* dissociation of adsorbed CH3CH2OH into adsorbed CH3CH2O and H on PF3-precovered Ru(0001) (2.9 PF3 per nm²), 1.02 nm² cell: rev-vdW-DF2 (remark: not checked against measurements) ΔE_rxn (species adsorbed separately) -0.61 eV
* pre-reaction complex of the gas-phase protonolysis Sc(N(CH3)2)3 + HCOOH → Sc(N(CH3)2)2(HCOO) + HN(CH3)2, singlet: ωB97X-D3(BJ) scissile Sc–N bond distance 2.00 angstrom, Mayer bond order for the scandium–nitrogen bond that undergoes cleavage in the reaction 0.88, scissile H–O bond distance 0.97 angstrom, Mayer bond order for the hydrogen–oxygen bond that undergoes cleavage in the reaction 0.94, Sc-O bond distance (bond that forms during the reaction) 2.30 angstrom, MBO(Sc–O) for the bond formed during the reaction 0.14
* BAs (F-43m), P on B's site at the As core of the 30° Shockley partial, Burgers vector 1/6⟨112⟩, line along ⟨110⟩, glide plane (111), core structure: glide set, with its core atoms paired along the line, one defect per 13.5 Å of line: HSE06 on r2SCAN geometries (remark: the same calculation in r2SCAN missed its lab check in Si) defect–dislocation binding energy at EF = EV + 0.12 eV, positive for attraction 0.16 eV, defect–dislocation binding energy at EF = EV + 1.16 eV, positive for attraction 1.69 eV
* bare (110)-oriented GaAs substrate, etch step (*As)2(*AsF)GaF → the surface without it + GaF(g) (GaF leaving; once the site has reacted with 1 F2), 1.35 nm² cell: HSE06-D3(BJ)//r2SCAN+rVV10 (remark: not checked against measurements) ΔE_rxn (to separated products) 2.70 eV, energy required to desorb the volatile reaction product 1.08 eV